Computed values

TmTl (110) (Pm-3m)/ThNiSn (110) (F-43m) contact
functional: r2SCAN+rVV10 with HSE06 band edges
remark: this method failed a lab check: a barrier's change between two metals on one substrate; 4f levels left out
electron barrier: -0.0755 eV
hole barrier: 0.308 eV

Ba3Nb on amorphous HfSiO4
functional: DFT-r2SCAN
remark: a learned potential made the glass
work function of the parted electrode: 2.32 eV

SrS (100) (Fm-3m)/SrIn2O4 (001) (Pnma) interface
functional: r2SCAN+rVV10 with HSE06 band edges
valence offset (film less substrate): 1.01 eV
conduction offset (film less substrate): 0.940 eV

AlSb (110) (F-43m) deposited on CaTiO3 (100) (Pnma)
functional: r2SCAN+rVV10
work of separation: 0.920 J/m²
shortest distance across: 1.74 Å
interface dipole: 0.430 eV

Ta (100) (Im-3m)/Lu2Si2O7 (110) (C2/m) contact
functional: r2SCAN+rVV10 with HSE06 band edges
remark: this method failed a lab check: a barrier's change between two metals on one substrate
electron barrier: 1.26 eV
hole barrier: 5.46 eV

P213 RuSi(110) on C2/c Nb2O5(001)
functional: r2SCAN+rVV10 with HSE06 band edges
valence offset (film less substrate): 3.48 eV
conduction offset (film less substrate): 0.0724 eV

GaS/MoxW1−xSe2 (x = 0.75) bilayer
functional: HSE06 with r2SCAN's spin-orbit shift
calculated lower sheet's gap: 1.78 eV
calculated upper sheet's gap: 3.30 eV

YCu6Ge2(102) slab (P4/mmm, no. 123)
functional: DFT-r2SCAN
work function: 4.2 eV

P63/mmc C(0001) on C2/c SnNb2O6(001)
functional: r2SCAN+rVV10 with HSE06 band edges
remark: this method failed a lab check: a barrier's change between two metals on one substrate
electron barrier: 0.357 eV
hole barrier: 2.12 eV

SrNbO3 (010) (Pnma)/UO3 (100) (Pm-3m) contact
functional: r2SCAN+rVV10 with HSE06 band edges
remark: this method failed a lab check: a barrier's change between two metals on one substrate
electron barrier: 0.332 eV
hole barrier: 2.01 eV

P-1 In4Sn3O12(01-1) on P42/mnm TiO2(110)
functional: r2SCAN+rVV10 with HSE06 band edges
valence offset (film less substrate): -0.269 eV
conduction offset (film less substrate): -0.864 eV

ZnTe (100) (F-43m) deposited on Cu2ZnSiTe4 (001) (I-42m)
functional: r2SCAN+rVV10
work of separation: 1.02 J/m²
shortest distance across: 2.53 Å
interface dipole: 0.669 eV

single-layer MoTe2/RuO2 (110) interface
functional: r2SCAN+rVV10
unrelaxed work of separation: 0.523 J/m²
spacing: 2.33 Å
work function of the contact: 5.47 eV
change of vacuum level on adding the sheet: -0.729 eV

Pd (001)/MgO (001) interface
functional: r2SCAN+rVV10
remark: this method failed a lab check: a work of adhesion's change between two substrates
work of separation: 1.07 J/m²
work of adhesion (at most twice the metal's surface energy): 1.07 J/m²
contact angle: 119 degrees
lab value: Pd on MgO: work of adhesion = 1.11 J/m² ((100) face, solid metal particles, ultrahigh vacuum, HRTEM particle shape)

SbTi electrode on ZrO2
functional: DFT-r2SCAN
remark: a learned potential made the glass
work function of the parted electrode: 3.78 eV
unrelaxed work of separation: 1.43 J/m²

InGa2N3 (Cmc2_1, no. 36)
functional: DFT-HSE06
least vertical distance from the electrons' band to the next, near its edge, in HSE06, up to 5 eV: 2.65 eV

Fm-3m Fe3Si(111) on R-3c Al2O3(0001)
functional: r2SCAN+rVV10
shortest distance across: 2.11 Å
interface dipole: 1.11 eV

HfSe3 (001) (P2_1/m) deposited on ZnS (100) (F-43m), lattice match 2
functional: r2SCAN+rVV10
work of separation: 0.324 J/m²
shortest distance across: 2.92 Å
interface dipole: -0.637 eV

CaTe (100) (Fm-3m) deposited on RuTe2 (100) (Pa-3)
functional: r2SCAN+rVV10
work of separation: 0.691 J/m²
shortest distance across: 3.06 Å
interface dipole: -0.817 eV

Pt (100) (Fm-3m) deposited on ErAs (100) (Fm-3m)
functional: r2SCAN+rVV10
work of separation: 3.35 J/m²
shortest distance across: 2.71 Å
contact potential: 1.65 eV

KZnF3 (110) (Pm-3m)/BAs (110) (F-43m) interface
functional: r2SCAN+rVV10 with HSE06 band edges
valence offset (film less substrate): -4.72 eV
conduction offset (film less substrate): -0.100 eV

SrF2 (111) (Fm-3m)/PbI2 (0001) (P6_3mc) [4H polytype] interface
functional: r2SCAN+rVV10 with HSE06 band edges
valence offset (film less substrate): -3.22 eV
conduction offset (film less substrate): 3.65 eV

SrRuO3 (101) (Pnma) deposited on MgS (100) (Fm-3m)
functional: r2SCAN+rVV10
remark: this method failed a lab check: work of separation
work of separation: 1.45 J/m²

Co (10-10) (P6_3/mmc) deposited on TiIr3 (100) (Pm-3m)
functional: r2SCAN+rVV10
work of separation: 5.02 J/m²
shortest distance across: 2.37 Å
contact potential: -0.293 eV